Computed values

Task: estimate the PET-OMat-S (machine-learned potential) result for gallium nitride (under biaxial strain of +0.75% in the (0001) plane).
Answer: lowest zone-center optical phonon frequency (negative if imaginary) 148.8 1/cm

Q: What does MACE-MPA-0 (machine-learned potential) give for B1 strontium telluride (under biaxial strain of -0.8% in the (001) plane)?
A: The lowest zone-center optical phonon frequency (negative if imaginary) is 106.9 1/cm.

Experimentally, unstrained AlN (P63mc) has an electronic permittivity of 4.6. Experimentally, unstrained AlN (wurtzite, P63mc) has a refractive index of 2.15 (300 K, infrared).
Q: What does DFT-PBEsol give for wurtzite AlN (space group P63mc) (+1% uniaxial strain along [11-20])?
A: The lowest zone-center optical phonon frequency (negative if imaginary) is 235.3 1/cm, the direction-averaged optical dielectric constant is 4.573 and the long-wavelength refractive index n∞ averaged over polarisation directions is 2.139.

Task: estimate the DFT-PBEsol result for cadmoselite (cadmium selenide) (under uniaxial strain of +1.5% in the [0001] direction).
Answer: lowest zone-center optical phonon frequency (negative if imaginary) 33.98 1/cm

Task: estimate the DFT (LDA) result for a free-standing 2D crystal of Cd₂ZnCl₆ (under an in-plane biaxial strain of +2.4%).
Answer: lowest zone-center optical phonon frequency (negative if imaginary) 44.62 1/cm

Q: What does PET-OMat-S (machine-learned potential) give for CsNaGeAs₂ (space group Ima2)?
A: The lowest zone-center optical phonon frequency (negative if imaginary) is -38.07 1/cm.

Q: What does DFT (LDA) give for In4PSb3 (space group Pmm2)?
A: The lowest zone-center optical phonon frequency (negative if imaginary) is 36.97 1/cm.

Q: What does SevenNet-0 (machine-learned potential) give for LaAlSc₂O₆ (space group P3̄m1)?
A: The lowest zone-center optical phonon frequency (negative if imaginary) is -188.0 1/cm.

Task: estimate the DFT-PBE result for a free-standing 2D crystal of TiSnS₂Se₂.
Answer: lowest zone-center optical phonon frequency (negative if imaginary) 19.83 1/cm

Task: estimate the rigid-ion Morse (force field) result for magnesium metagermanate (space group R32).
Answer: lowest zone-center optical phonon frequency (negative if imaginary) 188.2 1/cm

In the lab, unstrained AlAs (zincblende, F-43m) shows an electronic permittivity of 8.16.
Q: What does DFT-PBEsol give for WZ aluminum arsenide (+3% [0001]/[112̄0] shear strain)?
A: The lowest zone-center optical phonon frequency (negative if imaginary) is 66.96 1/cm and the direction-averaged optical dielectric constant is 9.605.

Task: estimate the PET-OMAD-S (machine-learned potential) result for TiW (space group Pm3̄m) (+1% biaxial strain in (001), no Poisson relaxation).
Answer: lowest zone-center optical phonon frequency (negative if imaginary) 252.8 1/cm

Task: estimate the DFT-PBEsol result for CaCd₂P₂ (space group P3̄m1).
Answer: lowest zone-center optical phonon frequency (negative if imaginary) 76.12 1/cm

Task: estimate the GFN1-xTB (tight binding) result for TaW₂MoSe₈ (space group Pmm2).
Answer: lowest zone-center optical phonon frequency (negative if imaginary) 19.14 1/cm

Q: What does PET-OMat-S (machine-learned potential) give for Ga2AlSb3 (space group P3m1)?
A: The lowest zone-center optical phonon frequency (negative if imaginary) is 43.46 1/cm.

Experiment gives unstrained SrTiO3 (Pm-3m) an electronic permittivity of 6.2 (from n squared) and a refractive index of 2.409 (single crystal, at 589 nm, Verneuil boule). Experiment gives unstrained SrTiO3 (phase not stated) a size of the birefringence of 0.0024 (single crystal, fully 18O-substituted, approximate low-temperature maximum, under 1.40 kV/cm along [110], rotating analyzer).
Q: What does DFT-PBEsol give for strontium titanate (space group P4mm) (in the BaTiO₃ lattice)?
A: The lowest zone-center optical phonon frequency (negative if imaginary) is -116.5 1/cm, the direction-averaged optical dielectric constant is 5.785, the long-wavelength refractive index n∞ averaged over polarisation directions is 2.405 and the refractive index difference ne − no is -0.168.

Q: What does DFT-PBE give for a free-standing 2D crystal of molybdenum ditelluride (under an in-plane biaxial strain of -0.5%)?
A: The lowest zone-center optical phonon frequency (negative if imaginary) is 113.7 1/cm.

Q: What does SevenNet-0 (machine-learned potential) give for Sn₂CdZnO₄ (space group P4/mmm)?
A: The lowest zone-center optical phonon frequency (negative if imaginary) is -285.9 1/cm.

Q: What does MACE-MPA-0 (machine-learned potential) give for Al2AsSb (space group R3m) (-1.5% uniaxial strain along [0001])?
A: The lowest zone-center optical phonon frequency (negative if imaginary) is 58.72 1/cm.

Q: What does DFT (LDA) give for L10 AuCu (under biaxial strain of +0.5% in the (001) plane)?
A: The lowest zone-center optical phonon frequency (negative if imaginary) is 149.8 1/cm.

Q: What does DFT-PBEsol give for AuCu3-type MgPd₃?
A: The lowest zone-center optical phonon frequency (negative if imaginary) is 140.7 1/cm.

Q: What does DFT (LDA) give for wurtzite boron phosphide (under biaxial strain of -1% in the (0001) plane)?
A: The lowest zone-center optical phonon frequency (negative if imaginary) is 219.1 1/cm.

Task: estimate the MACE-MPA-0 (machine-learned potential) result for Ba₄SnZr₅O₁₅ (space group Cmmm).
Answer: lowest zone-center optical phonon frequency (negative if imaginary) -156.3 1/cm

Task: estimate the PET-OMAD-S (machine-learned potential) result for GeSi9C2 (space group Pm).
Answer: lowest zone-center optical phonon frequency (negative if imaginary) 90.68 1/cm